DFT results

compound & functional & remark & result \\
\hline
Nb(110) deposited on TaN-terminated Ta2N(10−11) & r²SCAN+rVV10 & - & reversible work per unit area to separate the interface into two free surfaces 3.59 J m-2; work of adhesion (capped at twice the metal surface energy) 3.59 J m-2; contact angle θ 63.3 degrees; equilibrium interfacial distance d_0 1.79 angstrom \\
WP2(010) deposited on TiC(100) & r²SCAN+rVV10 & - & work per unit area to separate the interface into two free surfaces 1.64 J m-2; shortest nearest-neighbour distance across the interface 1.77 angstrom; contact potential 0.447 eV \\
Sb(0001) deposited on NbN(001) & r²SCAN+rVV10 & - & reversible work per unit area to separate the interface into two free surfaces 0.920 J m-2; work of adhesion (capped at twice the metal surface energy) 0.601 J m-2; contact angle θ 0 degrees; equilibrium interfacial distance d_0 2.74 angstrom \\
TaN(10-11) (P-62m) deposited on hexagonal GaN(11-20) & r²SCAN+rVV10 & this method failed a lab check: work of separation & work per unit area to separate the interface into two free surfaces 2.36 J m-2 \\
Ni(111) deposited on MgBr2(0001) & r²SCAN+rVV10 & this method failed a lab check: work of separation & work per unit area to separate the interface into two free surfaces 0.332 J m-2 \\
AlF3(10-14) deposited on RhF3(10-14) & r²SCAN+rVV10 & - & work per unit area to separate the interface into two free surfaces 2.84 J m-2; shortest nearest-neighbour distance across the interface 1.81 angstrom; interfacial dipole 1.23 eV \\
Zr(0001) deposited on Nb2AlC(0001) & r²SCAN+rVV10 & - & work per unit area to separate the interface into two free surfaces 4.30 J m-2; shortest nearest-neighbour distance across the interface 2.78 angstrom; contact potential -0.436 eV \\
Pt(111) deposited on Ta2C(0001), fit 3 & r²SCAN+rVV10 & - & work per unit area to separate the interface into two free surfaces 6.06 J m-2; shortest nearest-neighbour distance across the interface 2.52 angstrom; contact potential 0.726 eV \\
Ir(100) deposited on LaSF(001) & r²SCAN+rVV10 & this method failed a lab check: work of separation & work per unit area to separate the interface into two free surfaces 2.36 J m-2 \\
LiCl(100) deposited on As2Te3(201) & r²SCAN+rVV10 & - & work per unit area to separate the interface into two free surfaces 0.188 J m-2; shortest nearest-neighbour distance across the interface 3.17 angstrom; interfacial dipole -0.0616 eV \\
Ir(001) deposited on Zr-terminated SrZrO3(010) & r²SCAN+rVV10 & this method failed a lab check: a work of adhesion's change between two substrates & reversible work per unit area to separate the interface into two free surfaces 1.75 J m-2; work of adhesion (capped at twice the metal surface energy) 1.75 J m-2; contact angle θ 120 degrees \\
KTaO3(110) deposited on cubic ZrO2(110) & r²SCAN+rVV10 & - & work per unit area to separate the interface into two free surfaces 1.79 J m-2; shortest nearest-neighbour distance across the interface 1.91 angstrom; interfacial dipole 0.732 eV \\
YGe3(010) deposited on LiF(100) & r²SCAN+rVV10 & this method failed a lab check: work of separation & work per unit area to separate the interface into two free surfaces 0.503 J m-2 \\
GdScO3(110) deposited on MnTiO3(01-12) & r²SCAN+rVV10 & - & work per unit area to separate the interface into two free surfaces 1.90 J m-2; shortest nearest-neighbour distance across the interface 1.88 angstrom; interfacial dipole -1.69 eV \\
TiTc(100) deposited on cubic GeTe(100) & r²SCAN+rVV10 & this method failed a lab check: work of separation & work per unit area to separate the interface into two free surfaces 3.38 J m-2 \\
Si(110) deposited on LaRhO3(100) & r²SCAN+rVV10 & - & work per unit area to separate the interface into two free surfaces 3.18 J m-2; shortest nearest-neighbour distance across the interface 1.68 angstrom; interfacial dipole 1.09 eV \\